Compound, Case, Method, Remark, Result
the reaction CHCHO* → CHCO* + H* on Rh(211), -, rev-vdW-DF2, -, C-H distance in the transition state (breaking bond) 1.37 Å; magnitude of the transition state's imaginary frequency (rigid slab) 730 cm-1; net Bader charge on the adsorbate in the transition state -0.55 e; zero-point correction to the forward barrier -0.20 eV
the reaction CH4* → CH3* + H* on Mo(110), -, rev-vdW-DF2, -, C-H distance in the transition state (breaking bond) 1.37 Å; magnitude of the transition state's imaginary frequency (rigid slab) 1002 cm-1; net Bader charge on the adsorbate in the transition state -0.33 e; zero-point correction to the forward barrier -0.15 eV
CH3N* → CH2N* + H* on Al/Sc-terminated Al3Sc(111), -, rev-vdW-DF2, -, C-H distance in the transition state (breaking bond) 1.79 Å; magnitude of the transition state's imaginary frequency (rigid slab) 801 cm-1; net Bader charge on the adsorbate in the transition state -1.92 e; zero-point correction to the forward barrier -0.18 eV
the reaction C2H2* → CHC* + H* on Ni/Si-terminated NiSi(111) precovered with 13.0 Si per nm², 1.16 nm² cell, rev-vdW-DF2, -, C-H distance in the transition state (breaking bond) 1.94 Å; magnitude of the transition state's imaginary frequency (rigid slab) 777 cm-1; net Bader charge on the adsorbate in the transition state -3.04 e; zero-point correction to the forward barrier -0.18 eV
*CH3CH(CH)NC(CH3)N + *O → *CH3CH(C)NC(CH3)N + *OH on Co(0001), -, rev-vdW-DF2, -, C-H distance in the transition state (breaking bond) 1.43 Å; H-O distance in the transition state (forming bond) 1.25 Å; magnitude of the transition state's imaginary frequency (rigid slab) 1601 cm-1; net Bader charge on the adsorbate in the transition state -2.11 e; zero-point correction to the forward barrier -0.14 eV
splitting of chemisorbed CH3CHO into adsorbed CH3CO and a hydrogen adatom on Si-terminated CoSi2(111), -, rev-vdW-DF2, -, C-H distance in the transition state (breaking bond) 1.54 Å; magnitude of the transition state's imaginary frequency (rigid slab) 821 cm-1; net Bader charge on the adsorbate in the transition state -1.21 e; zero-point correction to the forward barrier -0.14 eV
the reaction CH2CCHC* → CHCCHC* + H* on Ru(10-11), -, rev-vdW-DF2, -, C-H distance in the transition state (breaking bond) 1.54 Å; magnitude of the transition state's imaginary frequency (rigid slab) 811 cm-1; net Bader charge on the adsorbate in the transition state -1.04 e; zero-point correction to the forward barrier -0.15 eV
*CH2C(O)CHCHCHCH + *O → *CHCHCHCHC(CH)O + *OH on Ir(211), -, rev-vdW-DF2, a much lower path may exist, C-H distance in the transition state (breaking bond) 1.34 Å; H-O distance in the transition state (forming bond) 1.38 Å; magnitude of the transition state's imaginary frequency (rigid slab) 1428 cm-1; net Bader charge on the adsorbate in the transition state -1.29 e; zero-point correction to the forward barrier -0.16 eV
dissociation of adsorbed CH3NC into adsorbed CH2NC and an adsorbed H atom on Ni-terminated δ-Ni2Si(100) (axes b < a < c), -, rev-vdW-DF2, -, C-H distance in the transition state (breaking bond) 1.61 Å; magnitude of the transition state's imaginary frequency (rigid slab) 905 cm-1; net Bader charge on the adsorbate in the transition state -0.29 e; zero-point correction to the forward barrier -0.16 eV
CH3CC* → CH2CC* + H* on Co/Si-terminated CoSi(100), -, rev-vdW-DF2, -, C-H distance in the transition state (breaking bond) 1.76 Å; magnitude of the transition state's imaginary frequency (rigid slab) 608 cm-1; net Bader charge on the adsorbate in the transition state -1.26 e; zero-point correction to the forward barrier -0.16 eV
reaction RuCp2* → Ru(cyclo[CCHCHCHCH])(Cp)* + H* on Al-terminated RuAl(100), -, rev-vdW-DF2, "the barrier may be too low, as DFT didn't follow the whole path", C-H distance in the transition state (breaking bond) 1.74 Å; magnitude of the transition state's imaginary frequency (rigid slab) 303 cm-1; net Bader charge on the adsorbate in the transition state -0.29 e; zero-point correction to the forward barrier -0.16 eV
the reaction tmeda* → CH3N(CH3)CH2CHN(CH3)CH3* + H* on Al/Ni-terminated NiAl(110), tmeda: tetramethylethylenediamine, rev-vdW-DF2, -, C-H distance in the transition state (breaking bond) 1.50 Å; magnitude of the transition state's imaginary frequency (rigid slab) 971 cm-1; net Bader charge on the adsorbate in the transition state -0.47 e; zero-point correction to the forward barrier -0.17 eV
reaction Ta((CH3)3CN)(N(CH3)2)3* → Ta(CH3C(CH2)(CH3)N)(N(CH3)2)3* + H* on Al-terminated Al3Ta(110), -, rev-vdW-DF2, -, C-H distance in the transition state (breaking bond) 1.56 Å; magnitude of the transition state's imaginary frequency (rigid slab) 1396 cm-1; net Bader charge on the adsorbate in the transition state -2.18 e; zero-point correction to the forward barrier -0.19 eV
reaction Co(EtCp)2* → Co(cyclo[C(CHCH3)CHCHCHCH])(EtCp)* + H* on Al/Co-terminated CoAl(110), -, rev-vdW-DF2, -, C-H distance in the transition state (breaking bond) 1.44 Å; magnitude of the transition state's imaginary frequency (rigid slab) 844 cm-1; net Bader charge on the adsorbate in the transition state -0.13 e; zero-point correction to the forward barrier -0.11 eV
CH3C(O)CHCCH* → CH2C(O)CHCCH* + H* on Al/Ir-terminated IrAl(110), -, rev-vdW-DF2, -, C-H distance in the transition state (breaking bond) 1.53 Å; magnitude of the transition state's imaginary frequency (rigid slab) 614 cm-1; net Bader charge on the adsorbate in the transition state -1.51 e; zero-point correction to the forward barrier -0.19 eV
the reaction CH2CH* → CH2C* + H* on Mo/N-terminated β-Mo2N(001), -, rev-vdW-DF2, -, C-H distance in the transition state (breaking bond) 1.36 Å; magnitude of the transition state's imaginary frequency (rigid slab) 340 cm-1; net Bader charge on the adsorbate in the transition state -1.03 e; zero-point correction to the forward barrier -0.05 eV